Q: What does DFT (LDA) give for HfRuI6 (P-31m)?
A: The average electron effective mass is 0.81 m0.